Simulation summary

When the reaction Ni(CH2CHCH2)2* → Ni(CH2CHCH2)(CH2CCH2)* + H* on Ni-terminated δ-Ni2Si(100) (axes b < a < c) precovered with 7.6 H per nm² (1.05 nm² cell) is calculated with optB88-vdW//rev-vdW-DF2 (remark: the same calculation in rev-vdW-DF2 missed its lab check on clean surfaces' barriers; the layer rearranges into a higher form than its reference, and a lower one may exist; the barrier may be too low, as DFT didn't follow the whole path), the activation barrier from the adsorbed reactant is 1.11 eV and the energy of the transition state relative to the gas-phase reactant is -1.33 eV.

When SiHCl<sub>3</sub>(a) → SiCl<sub>3</sub>(a) + H(a) on Si-terminated t-MoSi<sub>2</sub>(112) predosed to a coverage of 16.9 F atoms/nm² (1.24 nm² cell) is calculated with optB88-vdW//rev-vdW-DF2 (remark: the same calculation in rev-vdW-DF2 missed its lab check on clean surfaces' barriers; the surface itself rearranges; the layer has a lower arrangement that the search missed; the layer rearranges into a higher form than its reference, and a lower one may exist; may include a further rebuilding of the surface; further bonds break past the saddle), the activation barrier from the adsorbed reactant is 3.34 eV.

When the CF<sub>3</sub>CCHC(CF<sub>2</sub>)O* → CF<sub>2</sub>CCHC(CF<sub>2</sub>)O* + F* step on the (101) face of Al/Cu-terminated θ-CuAl<sub>2</sub> is calculated with r2SCAN+rVV10//rev-vdW-DF2 (remark: the same calculation in rev-vdW-DF2 missed its lab check), the activation barrier from the adsorbed reactant is 0.20 eV.

We ran RPBE//rev-vdW-DF2 on the reaction SiHCl3* → SiHCl2* + Cl* on Co/Si-terminated CoSi(100) precovered with 2.6 acac per nm² (1.56 nm² cell, acac: acetylacetonate) (remark: a lower path may have been missed; DFT didn't follow the whole path; the reactant is unbound in this method, so this means little) and found that its activation barrier from the adsorbed reactant is 1.92 eV.

We ran rev-vdW-DF2 on CHCHCCHCHC(ads) → CHCHCCHCH(ads) + C(ads) on Rh(100) (remark: this method missed its lab check) and found that its activation barrier from the adsorbed reactant is 0.72 eV.

When the reaction Ir(EtCp)(chd)* → Ir(cyclo[CH2CHCHCHCHCH])(EtCp)* + H* on Ir(211) precovered with 1.6 (EtCp) per nm² (1.82 nm² cell, chd: 1,3-cyclohexadiene) is calculated with rev-vdW-DF2 (remark: this method missed its lab check on clean surfaces' barriers; an adsorbate's ring lies on the surface, and has nearly left its metal), the activation barrier from the adsorbed reactant is 0.39 eV.

When the reaction Al(CH3CH(CH2)CH3)2(acac)* → Al(CH3CH(CH2)CH3)(acac)* + CH3CH(CH2)CH3* on Al-terminated NiAl(100) (acac: acetylacetonate) is calculated with optB88-vdW//rev-vdW-DF2 (remark: the same calculation in rev-vdW-DF2 missed its lab check), the activation barrier from the adsorbed reactant is 0.47 eV and the energy of the transition state relative to the gas-phase reactant is -3.15 eV.

We ran RPBE//rev-vdW-DF2 on Al(N,N'-diisopropylacetamidinate)(CH<sub>3</sub>)* → Al(CH<sub>3</sub>)* + N,N'-diisopropylacetamidinate* on Al-terminated Ni<sub>2</sub>Al<sub>3</sub>(10-11) (iPr-amd: N,N'-diisopropylacetamidinate) (remark: DFT didn't follow the whole path) and found that its activation barrier from the adsorbed reactant is 1.38 eV.

We ran RPBE//rev-vdW-DF2 on Co(CO)<sub>4</sub>* → Co(CO)<sub>3</sub>* + CO* on Al/Co-terminated CoAl(110) with 17.6 Co/nm² preadsorbed (0.91 nm² cell) (remark: may include the slab's own magnetism; an adsorbed state may be short-lived; it may split as it lands) and found that its activation barrier from the adsorbed reactant is 0.59 eV.

When H loss from BH<sub>2</sub>N(C(CH<sub>3</sub>)(NCH<sub>3</sub>))(CH<sub>3</sub>)* to give BHN(C(CH<sub>3</sub>)(NCH<sub>3</sub>))(CH<sub>3</sub>)* + H* on the Co(0001) facet is calculated with r2SCAN+rVV10//rev-vdW-DF2 (remark: the same calculation in rev-vdW-DF2 missed its lab check; a lower, chelated state may have been missed), the activation barrier from the adsorbed reactant is 0.49 eV.

We ran optB88-vdW//rev-vdW-DF2 on the dissociation of adsorbed SiHCH<sub>3</sub> into adsorbed CH<sub>3</sub> and SiH on the Si-terminated Mo<sub>5</sub>Si<sub>3</sub>(110) surface (remark: the same calculation in rev-vdW-DF2 missed its lab check) and found that its activation barrier from the adsorbed reactant is 1.58 eV.

We ran rev-vdW-DF2 on the reaction Ru(CH2CHCHCH2)(PhEt)* → Ru(CH2CHCHCH2)* + PhEt* on Ru(10-11) (PhEt: ethylbenzene) (remark: this method missed its lab check; an adsorbate's ring lies on the surface, and has nearly left its metal) and found that its activation barrier from the adsorbed reactant is 0.12 eV.

When Al(CH<sub>3</sub>)<sub>2</sub>ClI* → Al(CH<sub>3</sub>)ClI* + CH<sub>3</sub>* on D0₂₃ ZrAl<sub>3</sub>(110) (Al-terminated) is calculated with optB88-vdW//rev-vdW-DF2 (remark: the same calculation in rev-vdW-DF2 missed its lab check), the activation barrier from the adsorbed reactant is 1.01 eV.

We ran r2SCAN+rVV10//rev-vdW-DF2 on SiI<sub>3</sub>N(C(CH<sub>3</sub>)(NCH<sub>3</sub>))(CH<sub>3</sub>)* → Me-amd* + SiI<sub>3</sub>* on the Co/Si-terminated CoSi<sub>2</sub>(110) surface (Me-amd: N,N'-dimethylacetamidinate) (remark: the same calculation in rev-vdW-DF2 missed its lab check; a lower, chelated state may have been missed; the saddle is mainly another motion than the bond's breaking; further bonds break past the saddle) and found that its activation barrier from the adsorbed reactant is 0.55 eV.

When the reaction SiH<sub>3</sub>Cl* → SiH<sub>2</sub>Cl* + H* on Ru/Si-terminated CsCl-type RuSi(110) precovered with 14.4 Si per nm² (0.97 nm² cell) is calculated with RPBE//rev-vdW-DF2 (remark: the reactant is unbound in this method, so this means little), the activation barrier from the adsorbed reactant is 0.92 eV.

When the surface reaction SiCl<sub>2</sub>OCH<sub>3</sub>(a) → CH<sub>3</sub>O(a) + SiCl<sub>2</sub>(a) on ZrSi<sub>2</sub>(021) terminated by Si (cell with c < a < b) is calculated with r2SCAN+rVV10//rev-vdW-DF2 (remark: the same calculation in rev-vdW-DF2 missed its lab check), the activation barrier from the adsorbed reactant is 1.21 eV.

When the dissociation of adsorbed Ru(PF<sub>3</sub>) into adsorbed Ru and adsorbed PF<sub>3</sub> on the mixed Al/Ru-terminated RuAl(110) surface is calculated with optB88-vdW//rev-vdW-DF2 (remark: the same calculation in rev-vdW-DF2 missed its lab check), the activation barrier from the adsorbed reactant is 0.29 eV.

When the dissociation of adsorbed cyclo[CH<sub>2</sub>CH<sub>2</sub>CHCHCH] into adsorbed CpH and H on the Si/Ti-terminated Ti<sub>5</sub>Si<sub>3</sub>(0001) surface is calculated with optB88-vdW//rev-vdW-DF2 (remark: the same calculation in rev-vdW-DF2 missed its lab check; the program warned about an electronic state), the activation barrier from the adsorbed reactant is 0.81 eV.

We ran optB88-vdW//rev-vdW-DF2 on BOC(CH<sub>3</sub>)(CHC(CH<sub>3</sub>)(O))* → acac* + B* on the Pt(111) surface (acac: acetylacetonate) (remark: the same calculation in rev-vdW-DF2 missed its lab check) and found that its activation barrier from the adsorbed reactant is 1.65 eV.

We ran optB88-vdW//rev-vdW-DF2 on the reaction SiH3Cl* → SiH3* + Cl* on Si-terminated tetragonal WSi2(112) precovered with 14.5 Si per nm² (1.24 nm² cell) (remark: the same calculation in rev-vdW-DF2 missed its lab check on clean surfaces' barriers; the surface itself rearranges; the layer rearranges into a lower form than its reference; an adsorbed state may be short-lived; the search may have missed a lower arrangement of the layer) and found that its activation barrier from the adsorbed reactant is 0.59 eV.

We ran RPBE//rev-vdW-DF2 on the reaction Ti(N(CH3)2)3(Cp)* → Ti(N(CH3)2)2(Cp)* + N(CH3)2* on Si-terminated C54-TiSi2(111) precovered with 2.8 (Cp) per nm² (1.82 nm² cell) (remark: the reactant is unbound in this method, so this means little) and found that its activation barrier from the adsorbed reactant is 2.16 eV.

We ran rev-vdW-DF2 on SiH<sub>2</sub>I<sub>2</sub>* → SiH<sub>2</sub>I* + I* on Si-terminated TaSi<sub>2</sub>(10-12) with 6.5 I nm⁻² preadsorbed (1.53 nm² cell) (remark: this method missed its lab check on clean surfaces' barriers; the surface itself rearranges; an adsorbed state may be short-lived; it may split as it lands; the barrier may be far too high, as the path may not begin at the reactant's lowest pose; the layer rearranges into a higher form than its reference, and a lower one may exist; the search may have missed a lower arrangement of the layer) and found that its activation barrier from the adsorbed reactant is 2.25 eV.

We ran RPBE//rev-vdW-DF2 on Ni(CH<sub>2</sub>CHCH<sub>2</sub>)<sub>2</sub>* → Ni(CH<sub>2</sub>CHCH<sub>2</sub>)(CH<sub>2</sub>CCH<sub>2</sub>)* + H* on Ni-precovered, Si-terminated NiSi<sub>2</sub>(111) (15.6 Ni/nm²) (1.15 nm² cell) (remark: an adsorbed state may be short-lived) and found that its activation barrier from the adsorbed reactant is 1.01 eV.

We ran rev-vdW-DF2 on the reaction CH3CH(CH3)OH* → CH3C(CH3)OH* + H* on Mo(110) precovered with 10.7 O per nm² (1.12 nm² cell) (remark: this method missed its lab check on clean surfaces' barriers; the layer has a lower arrangement that the search missed) and found that its activation barrier from the adsorbed reactant is 1.38 eV and its energy of the transition state less that on the clean surface, both relative to the gas is 0.19 eV.